Ge–Ge bond scission by OH⁻ in water for the germanium model cluster GeH2(GeH3)–GeH3, direct reaction in 1 M etchant without forming an adduct, 2 extra explicit solvent waters by ωB97M-V/C-PCM//B3LYP-D4 (remark: this method missed its lab check) -> free energy of the pre-reaction complex with respect to the isolated reactants at 25 °C 38.4 kJ/mol, G(intermediate) − G(separated reactants) at 25 °C (bond broken, new group on the center) 57.0 kJ/mol, Gibbs free energy change from the isolated reactants to the second transition state (hydrogen transfer) at 25 °C 81.0 kJ/mol, ΔGPC relative to isolated reactants (T = 25 °C) 39.9 kJ/mol
In-Ga-O in the amorphous phase (In:Ga at. ratio 1:1), O atom (bonded to 5 In; 3.56 Å from the defect) at an O vacancy (charge 0; the missing O was bonded to 3 In and 1 Ga; nearest metals Ga at 1.6 Å, In at 2.1 Å, In at 2.3 Å, In at 2.6 Å and In at 3.2 Å) by LAK on r2SCAN geometries (remark: such values missed their lab check; a learned potential made the glass) -> C_Q(¹⁷O) 1.78 MHz
α-cristobalite SiO2(101) surface with 4.9 single silanol groups per nm², band of the bend of CH bonded to two C and Ru (mixed with the C-C stretch of CH bonded to two C and Ru; the highest in wavenumber of 3 such; 2 modes per cell) at the reacting site before the step O-Ru(EtCp)* + N2H4 → O-Ru(NHNH2)* + EtCpH (earlier: Ru(EtCp)(dmpd) binds at O-H and loses dmpd as Hdmpd; dmpd = 2,4-dimethylpentadienyl), A_cell = 1.6 nm² by r2SCAN+rVV10 (remark: such values missed their lab check in r2SCAN+rVV10) -> harmonic band position averaged over modes with intensities as weights 1221 cm^-1
In-Ga-Zn oxide (amorphous, 1:2:1 metal atomic ratio), O atom (bonded to 3 In and 1 Ga; to 2 In and 1 Ga without the defect; 2.92 Å from the defect) at an O vacancy holding two H (charge 0; as two H on metals; the missing O was bonded to 2 In, 1 Ga and 1 Zn; nearest metals Zn at 2.1 Å, In at 2.2 Å, Ga at 2.3 Å, In at 2.4 Å and In at 3.3 Å) by r²SCAN (remark: not checked against measurements; a learned potential made the glass; with the core hole its sign may differ) -> initial-state chemical shift of the O 1s binding energy from its mean in the defect-free film -0.11 eV, initial-state chemical shift of the O 1s XPS binding energy from the same atom's defect-free value 0.15 eV
O DB with two Hf back bonds near the amorphous HfO2/monolayer WS2 interface, 1.5 Å deep in a-HfO2, measured from interface 2 by HISS (remark: one site in one model; the same calculation in HSE06 missed its lab check) -> thermodynamic charge transition level ε(+1/-1) relative to the valence band maximum of monolayer WS2 0.18 eV
zinc-blende SiGe (F-43m), vacancy of Si next to interstitial O, an ordered alloy, net spin 0 μB at charge 0 and 1 μB at charge -1 by DD-r2SCAN (remark: the same atoms are lower as another defect) -> mass-weighted atomic displacement between the relaxed 0 and -1 charge states 2.12 amu^½ Å, maximum atomic displacement between charge states 0 and -1 0.11 Å
polar orthorhombic (Pca21) HfO2 with Gd on 6.25% of the cation sites and compensating vacancies on 1.56% of the O sites, (111) epitaxial film, biaxial strain of +2%, alloy modelled by one Hf30Gd2O63 SQS, spatially uniform switching via a tetragonal structure by r2SCAN+rVV10 (remark: this method missed its lab check; the tetragonal structure is no minimum here, so the path may pass by others; real films switch at far lower fields) -> intrinsic coercive field from the maximum slope of the switching path, forward 10.3 MV/cm, ideal coercive field from the steepest point of the switching energy profile, backward 10.2 MV/cm
cubic WN (Pm-3m, #221), W-site Cd, chemical-potential range limited by precipitation of the pure elements or by vacancies forming spontaneously, without other compounds as competing phases by RPBE on r2SCAN geometries (remark: not checked against measurements) -> solution energy of Cd under W-rich conditions, relative to bulk Cd 4.24 eV, solution energy of Cd under N-rich conditions, relative to bulk Cd 3.77 eV
monoclinic Ga2O3, Ga-site Sn paired with Ga-site In, charge +1, on the Ga site with 6 O at 1.94 to 2.07 Å, atom: Sn with 6 O at 2.01 to 2.11 Å, part of the defect by r2SCAN ΔSCF (remark: such values missed their lab check, which had only other elements) -> ΔEB(Sn 3d) relative to Sn_Ga (q = +1) 0.01 eV, Sn 3d initial-state CLS vs. Sn_Ga (q = +1) 0.01 eV, final-state contribution to the Sn 3d core-level shift relative to Sn on the Ga site in charge state +1 0.00 eV
α-Al2O3, Al-site Ta, net magnetization 3 μB (q = -1), 2 μB (q = -2) by DD-r2SCAN (remark: one vibration describes it poorly; from an extrapolated curve; such barriers missed their lab check, and real ones can be far lower) -> ΔEb for electron capture, q = -1 (classical, from potential energy curves along the configuration coordinate) 0.71 eV, Marcus-theory energy barrier to electron capture, initial charge -1 0.22 eV
Si dangling bond (backed by three Si) with added OH near the Si2N2O/Si(001) interface, 1.0 Å from interface 2 on the Si side by HISS (remark: one site in one model; the site was built around H, so may be tight; a lower structure may be missing; its depth differs with its charge; not checked against measurements) -> energy of the passivation reaction with O2 and H2 molecules as atom reservoirs, Fermi level at the mid-gap of Si, exothermic < 0 -4.10 eV, ΔE_rxn for passivation (H2O in, 1/2 H2 out, EF at Si midgap, neg. = exothermic) -1.34 eV
In-Ga-Zn oxide (amorphous, 1:1:2 metal atomic ratio), O atom (neighbours Zn at 1.83 Å (which has 3 O), Ga at 1.86 Å (4 O), Ga at 1.91 Å (4 O); 3.4 Å from the defect) at an O vacancy (charge +2; the missing O was bonded to 2 In and 2 Zn; nearest metals Zn at 1.8 Å, In at 2.3 Å, In at 2.3 Å, Zn at 2.8 Å and Ga at 3.3 Å) by r²SCAN (remark: such values missed their lab check; a learned potential made the glass) -> C_Q(¹⁷O) 3.08 MHz, quadrupole asymmetry parameter η 0.43
monoclinic HfO2 (P21/c), In on Hf's site next to Nb on Hf's site, in its lowest form at each charge by HSEsol (remark: the supercell may bias an open shell's anisotropy; not checked against measurements) -> rate of change of the formation energy with equibiaxial tensile strain in (001), charge -1, Fermi level at the top of the valence band -24 meV/%, dE_f/dε (uniaxial stress ∥ [100], tensile ε > 0, q = -1, EF = E_VBM) -55 meV/%
p(2×2)-O/Ir(111) (0.25 ML, fcc hollow), C atom (in C7H9; bonded to H and 2 C; C-C 1.39 to 1.40 Å) of the adsorbed product of the step Ru(EtCp)2 → Ru(EtCp)* + EtCp*, surface coverage 0.98 nm⁻² by r2SCAN ΔSCF on r2SCAN+rVV10 geometries (remark: its lab check passed, but had no case like this; the product may have lower forms) -> BE(C 1s) relative to the Fermi edge with single-line experimental calibration 283.75 eV
a single Zr adatom at a B step (with a triangular microfacet) of Ru(0001) by transition-state theory on RPBE with PBEsol's prefactor (remark: the same calculation in r2SCAN+rVV10 missed its lab check on barriers) -> Γ_hop per path on the terrace at 25 °C 2.9e+06 s⁻¹, Γ_hop per path on the terrace at 100 °C 4.7e+07 s⁻¹, Γ_hop per path on the terrace at 250 °C 1.1e+09 s⁻¹, Γ_hop per path on the terrace at 400 °C 6.4e+09 s⁻¹
Ga-Zn-O in the amorphous phase (Ga:Zn at. ratio 1:1), Zn atom (with a share of the trapped electrons; neighbours O at 1.93, 2.08 and 2.11 Å; nearest metal Ga at 2.39 Å; 1.62 Å from the defect) at an O vacancy with one H 2.4 Å away (charge -1; as H on metal; the missing O was bonded to 1 Ga and 2 Zn; the metals nearest to the vacant site are Ga at 1.4 Å, Zn at 1.6 Å, Zn at 1.7 Å, Ga at 3.3 Å and Ga at 3.4 Å) by LAK ΔSCF on r2SCAN geometries (remark: not checked against measurements; a learned potential made the glass; metals trap two of the electrons; without the cell's charged background, about 0.2 eV higher per unit of positive charge) -> Zn 2p XPS binding energy shift vs. the mean over Zn atoms in the defect-free film 0.34 eV
clean Rh(111), surface Rh atom (bonded to 9 Rh, and to N and Hf of the adsorbate; 0.3 Å above the adsorbate-free surface's top heavy atom; one of 2 alike) beside intact adsorbed HfCp(NMe2)3, surface coverage 1.01 nm⁻² by r2SCAN+rVV10 (remark: partly dissociated, with a bond stretched by over 18%) -> shortest Rh–Rh bond length 2.63 Å, longest Rh-Rh bond distance 2.84 Å, rhodium–nitrogen bond distance to the adsorbate 2.21 Å, rhodium–hafnium bond distance to the adsorbate 2.74 Å
bare tetragonal SrTiO3(001), TiO2-ended, ordered monolayer of the amine C10H6F17N (R-NH2 → RNH2*, R = 1H,1H,2H,2H-perfluorodecyl) by BEEF-vdW on rev-vdW-DF2 geometries (remark: this kind of calculation missed its lab check) -> grafting density giving the lowest per-molecule energy (of 1.65, 2.2 and 3.3) 2.20 molecules/nm²
monoclinic ZrO2 (P2_1/c, #14), Zr-site Ni, charge +1, spin 1/2, about C1 symmetry, nucleus: Zr with 7 O at 2.04 to 2.42 Å, 2.42 Å from the atom with the most spin by DD-PBE0 on HSE06 geometries (remark: hardly checked against measurements for such a metal; a lower, rearranged state exists; the isotropic part is numerically unsure by about 3 MHz; the isotropic part lacks core polarization) -> ⁹¹Zr Fermi contact term A_iso 6.08 MHz
ordered inverse spinel Zn2SnO4 (P4_122, #91), Zn-site Ir, substitutional 4a site bonded to 6 O, mean bond length at the site 2.13 Å, atoms exchanged with the pure elemental phases by rev-vdW-DF2 with HSE06 band edges (remark: not checked against measurements) -> midgap formation energy 1.80 eV, favoured charge state with the Fermi energy at the middle of the band gap 1 e
β-Si3N4(0001) slab with 6.0 NH2 and 6.0 NH surface sites per nm², reaction N-H* + SnMe4 → N-SnMe3* + CH4 (first ligand exchange), lateral cell size 1.50 nm² by RPBE//r2SCAN+rVV10 (remark: not checked against measurements) -> reactant Ead (negative for exothermic adsorption) 0.30 eV, energy of the separated products relative to the separated reactants 0.01 eV, ΔE (separated reactants → adsorbed products, before desorption) 0.15 eV, volatile by-product desorption energy -0.15 eV
PtHF5* → PtF5* + H* on Pt(111) by optB88-vdW//rev-vdW-DF2 (remark: this method puts whole depositions too far uphill) -> ΔE_rxn (species adsorbed separately) -0.11 eV
amorphous In-Zn oxide (In:Zn = 2:1), O atom (of a hydroxyl; neighbours Zn at 2.02 Å (which has 4 O), Zn at 2.09 Å (4 O), In at 2.33 Å (6 O); H at 0.967 Å; 0.97 Å from the defect) at interstitial H (charge +1; as a hydroxyl; nearest metals Zn at 2.4 Å, Zn at 2.5 Å, Zn at 2.5 Å, In at 2.8 Å and Zn at 2.9 Å) by HSE06 ΔSCF on r2SCAN geometries (remark: a learned potential made the glass; without the cell's charged background, about 0.2 eV higher per unit of positive charge) -> O 1s XPS binding energy shift vs. the mean over O atoms in the defect-free film 2.03 eV
cubic RuAl (Pm-3m, #221), free-standing (111) slab, 0.43 nm thick,, 5 atomic planes, both outermost planes Al, [1-21] transport at 300 K by PBEsol on rescaled r2SCAN geometries (remark: not checked against measurements; functionals differ widely on its moments) -> conductivity relative to bulk at the same constant relaxation time 0.308